Computed values

One Ne atom in a-Al2O3 (static structure, most stable location in one simulation box, center-to-nearest-atom distance in undisturbed glass: 2.34 Å, shortest contact: Ne···Al 2.38 Å) was studied in r2SCAN+rVV10 (remark: a learned potential made the glass), where its QTAIM charge of Ne equals -0.05 e, its largest atomic displacement u_max (glass atoms only) equals 0.09 Å and its strain energy of the glass network equals 0.07 eV.
Mn_Ge in zinc-blende GeSi [F-43m, No. 216] (ordered structure, neutral charge state, 3 unpaired electrons) was studied in HSE (remark: rough, as its electronic state depends on the k-points), where its on-site force constant of Mn along the softest direction equals 7.2 eV/Å², its middle eigenvalue of the on-site force-constant matrix of Mn equals 7.2 eV/Å² and its on-site force constant of Mn along the stiffest direction equals 10.7 eV/Å².
the fluorine–iodine neutral-atom pair in isolation (for the lowest-energy unrestricted determinant found) was studied in scalar-relativistic r2SCAN, where its difference between the numbers of majority- and minority-spin electrons at 0.2 Å equals 2, its difference between the numbers of majority- and minority-spin electrons at 0.25 Å equals 2, its difference between the numbers of majority- and minority-spin electrons at 0.3 Å equals 0.00, its difference between the numbers of majority- and minority-spin electrons at 0.35 Å equals 0.00, its difference between the numbers of majority- and minority-spin electrons at 0.4 Å equals 0.00 and its difference between the numbers of majority- and minority-spin electrons at 0.45 Å equals 0.00.
An O atom (bonded to 1 In, 1 Ga and 1 Zn; 3.79 Å from the defect) at an O vacancy holding one H (charge +1; as H on metal; the missing O was bonded to 2 In and 1 Ga; nearest metals Ga at 1.9 Å, In at 2.1 Å, In at 2.7 Å, In at 3.5 Å and In at 3.6 Å) in amorphous InGaZnO4 was studied in LAK on r2SCAN geometries (remark: such values missed their lab check; a learned potential made the glass), where its C_Q(¹⁷O) equals 4.30 MHz.